Simulation summary

r2SCAN meta-GGA gives Ni2CuAuTe8 (C2/m) an electronic DOS in a window of about ±0.4 eV centered on the Fermi energy of 0.522 states/eV per atom and an enthalpy of mixing ΔH_mix from the P2/m end members NiAuTe4 and NiCuTe4 of 4.252 meV atom⁻¹.
PBEsol+DMFT predicts that iron incorporated on the manganese sublattice (FeMn) (5-fold site) in Mn3N2 (P4/mmm) (substitution level 1/24) has a maximum PM-phase persistent d-shell moment of 4.218 μ_B and a largest instantaneous d-shell moment m_inst of 4.320 μ_B.
HSE06 hybrid DFT gives lead incorporated on the zinc sublattice (PbZn) (site 1 of 2) in 4H-ZnS (P63mc) (substitution level 1/16) a calculated largest E_g near the Fermi energy of 2.044 eV and a calculated highest occupied to lowest unoccupied eigenvalue gap of 2.044 eV. Experimentally, undoped ZnS (4H, P63mc) has a band gap of 3.85 eV.
optB88-vdW predicts that ZnZrHfMg (P4mm) has an electronic DOS in a window of about ±0.4 eV centered on the Fermi energy of 0.715 states/eV per atom.
r2SCAN+rVV10 gives zinc incorporated on the indium sublattice (ZnIn) (site 1 of 4) in Al3In4As6Sb (Cm) (substitution level 1/12) a calculated largest E_g near the Fermi energy of 0.526 eV and a calculated highest occupied to lowest unoccupied eigenvalue gap of 0.000 eV.
optB88-vdW gives lead incorporated on the tin sublattice (PbSn) (6-fold site) in Sn3RuSr (I4mm) (substitution level 1/15) (remark: doubtful: the cells may differ in a second way, such as a distortion that only some of them made, so their differences needn't come from the stated change) an electronic DOS in a window of about ±0.4 eV centered on the Fermi energy of 0.611 states/eV per atom.
HSE06 hybrid DFT gives the neutral zirconium self-interstitial (Zr_i) in ZrSc6Se8 (I4/mmm) (30-atom supercell, elemental reference states) (remark: doubtful: it includes the strain energy of another functional's geometry) an energy of formation of 0.5 eV.
HSE06 hybrid DFT gives ScPdGa5 (P4/mmm) an electronic DOS in a window of about ±0.4 eV centered on the Fermi energy of 0.276 states/eV per atom.
HSE06 hybrid DFT predicts that phosphorus incorporated on the selenium sublattice (PSe) (site 3 of 3) in SnPb4S2Se3 (R3m) (substitution level 1/12) has a calculated largest E_g near the Fermi energy of 0.401 eV and a calculated highest occupied to lowest unoccupied eigenvalue gap of 0.000 eV.
HSE06 hybrid DFT predicts that AuLiS2(100) surface (C2/m) (13.4 Å slab) has an E_vac − E_VBM of 6.4 eV.
DFT-LDA gives rhenium incorporated on the palladium sublattice (RePd) in L12 Cu3Pd (Pm-3m) (substitution level 1/8) (remark: doubtful: it includes the strain energy of another functional's geometry) an energy of substitution of 2.5 eV.
r2SCAN meta-GGA predicts that a neutral zinc-on-hafnium antisite (ZnHf) (13-fold site) in In2ZnPdPt2Hf3 (Cm) (27-atom supercell) (remark: doubtful: a label or description may not fit the structure that was computed) has an electronic DOS in a window of about ±0.4 eV centered on the Fermi energy of 0.403 states/eV per atom.
DFT (PBEsol) gives VMg2O3 (C2/m) a maximum atom-resolved spin moment of 2.005 μ_B.
DFT (PBEsol) predicts that a neutral vacant cesium site (VCs) (18-fold site) in ordered Cs1.5Li1.5As (R-3m) (32-atom supercell, elemental reference states) has an energy of formation of 1.6 eV.
DFT (PBEsol) predicts that ruthenium incorporated on the hafnium sublattice (RuHf) in rock-salt HfC (substitution level 1/16) has an energy of substitution of 4.3 eV.
DFT (PBEsol) gives gold incorporated on the ruthenium sublattice (AuRu) (site 8 of 9) in Ir7Ru9 (P3m1) (11.1% Au doping) an electronic DOS in a window of about ±0.4 eV centered on the Fermi energy of 0.900 states/eV per atom.
DFT-LDA predicts that germanium incorporated on the aluminum sublattice (GeAl) (10-fold site) in Al3FeSi2 (Pbcn) (substitution level 1/12) (remark: doubtful) has an electronic DOS in a window of about ±0.4 eV centered on the Fermi energy of 0.255 states/eV per atom.
r2SCAN meta-GGA predicts that Sc3Rh2PdGa3 (P31m) has a cell length a of 7.190 Å and a c of 3.382 Å.
vdW-DF-cx gives a two-dimensional crystal of BiSbTe3 (Pmn21) (2L) an E_vac − E_VBM of 4.9 eV.
DFT-LDA gives a neutral F interstitial in LaIrSbO6 (P312) (27-atom cell) an electronic DOS in a window of about ±0.4 eV centered on the Fermi energy of 0.483 states/eV per atom, a spin polarization near E_F of -23.76 %, a net spin magnetisation per cell of 3.849 μ_B and a maximum atom-resolved spin moment of 0.737 μ_B.
TM gives the neutral tellurium self-interstitial (Te_i) in Ti2SbTe2 (R-3m) (35-atom supercell) an electronic DOS in a window of about ±0.4 eV centered on the Fermi energy of 0.703 states/eV per atom.
DFT (PBEsol) gives a neutral vacant iron site (VFe) (site 2 of 3) in Fe4TaHf (P-3m1) (36-atom supercell) an electronic DOS in a window of about ±0.4 eV centered on the Fermi energy of 1.129 states/eV per atom, a spin polarization near E_F of -10.01 %, a net spin magnetisation per cell of 26.52 μ_B and a maximum atom-resolved spin moment of 1.559 μ_B.
HSE06 hybrid DFT gives the (110) surface of Fe2CoPd3 (P4/mmm) (7.5 Å film) (remark: doubtful: the cells may be in different spin or electronic states, so their differences needn't come from the stated change) a work function Φ of 4.4 eV.
DFT (PBEsol) gives GaAcF6(11-20) surface (R-3m) (10.7 Å slab) an E_vac − E_VBM of 9.0 eV.
DFT (PBEsol) predicts that a neutral vacant cobalt site (VCo) in Ga4CoRh3 (P4/mmm) (32-atom supercell) has an electronic DOS in a window of about ±0.4 eV centered on the Fermi energy of 0.393 states/eV per atom, a spin polarization near E_F of -0.37 %, a net spin magnetisation per cell of 0.825 μ_B and a maximum atom-resolved spin moment of 0.424 μ_B.
rVV10 gives a sheet of MnNb2S6 (C2/m) (2 layers) (remark: not the ground state) a cleavage energy E_cl of 0.5 J m⁻².
r2SCAN meta-GGA gives iodine incorporated on the tellurium sublattice (ITe) in PdTe2 (P-3m1) (16.7% I doping) an electronic DOS in a window of about ±0.4 eV centered on the Fermi energy of 0.518 states/eV per atom.
HSE06 hybrid DFT predicts that B3N2P (I-4m2) has a calculated lowest direct band-gap energy E_dir of 2.594 eV.
r2SCAN meta-GGA predicts that SnCaN2 (R-3m) has a volume per atom of 13 Å3/atom.
PET-OMat-S (machine-learned potential) predicts that CdMgSn2Pb2Se6 (C2) has a maximum zone-centre vibrational frequency of the computational cell of 182.1 cm⁻¹ and an enthalpy of mixing ΔH_mix from the Imm2 end members PbSnCdSe3 and PbSnMgSe3 of -1.168 meV atom⁻¹.
MACE-MPA-0 (machine-learned potential) gives Al2ScB3N6 (P31m) a volume per atom of 9 Å3/atom.
r2SCAN meta-GGA gives selenium incorporated on the silicon sublattice (SeSi) (site 1 of 2) in alpha-Si3N4 (substitution level 1/12) a cell length a of 7.822 Å, a c of 5.688 Å, an average distance from the dopant site to its 4 nearest neighbors of 1.959 Å and a volumetric strain based on volume per atom of 3.369 %.